Calculations on monoclinic GaAl3Cd2S8 (space group No. 5) with GGA-PBEsol yield an electron effective mass m* of 0.25 m_e.

With r²SCAN, we obtain for hexagonal NiTiSc (space group No. 189) an electronic density of states near the Fermi level (within about 0.2 eV) of 0.624 states/eV per atom.

Calculations on tetragonal Sc2KRbSb2O (space group No. 107) with WC yield an electronic density of states near the Fermi level (within about 0.2 eV) of 0.062 states/eV per atom.

Calculations on monoclinic LiSeAsS (space group No. 8) with PBEsol+D3(BJ) (remark: doubtful) yield a hole conductivity effective mass (directional harmonic mean) of 0.097 m_e.

With HSE06, we obtain for tetragonal Cd2Pb3S5 (space group No. 139) (ε_biax = +1.5% in the (100) plane) a calculated lowest direct bandgap of 1.220 eV, a hole conductivity effective mass (directional harmonic mean) of 0.253 m_e, a strain energy per atom of 3.664 meV per atom and an average in-plane stress (tensile positive) of 1.578 GPa.

Calculations on Mn3Ir (space group I4/mmm) with PET-OMat-S (machine-learned potential) yield a G_Hill of 102.6 GPa, a Young's modulus (Voigt–Reuss–Hill average) of 247.9 GPa, an elastic constant C11 of 219.1 GPa, an elastic constant C12 of 111.2 GPa, an elastic constant C13 of 104.8 GPa and an elastic constant C33 of 197.5 GPa.

Calculations on trigonal Al2GaSb3 (space group No. 156) with r²SCAN yield an incompressibility of 55 GPa.

With HSE06, we obtain for ZnSc4As4S (space group R3m) (-1.5% uniaxial strain along [11-20], other dimensions held) a calculated lowest direct bandgap of 1.897 eV.

Calculations on orthorhombic Ga4Nb2Hf (space group No. 71) with GGA-PBEsol yield a volume per atom of 16.5 Å3/atom.

With r²SCAN, we obtain for triclinic Zn2BaRb2S4 (space group No. 2) (ordered P-1 structure with 50% unlike-atom pairs) an electron effective mass m* of 0.31 m_e.

With r²SCAN, we obtain for FeAg3 (space group Pm-3m) (remark: not the ground state; doubtful: the run may have ended in a false, metastable or unconverged electronic or spin state) an electronic density of states near the Fermi level (within about 0.2 eV) of 1.539 states/eV per atom, an average Fermi velocity of 2.191 10⁵ m/s, a spin polarization P close to the Fermi level of -81.65 % and a largest atomic spin magnetic moment of 3.343 μB.

With GGA-PBEsol, we obtain for γ-ZrH (remark: without LO-TO splitting) an ω_max(Γ) of 1348 cm⁻¹.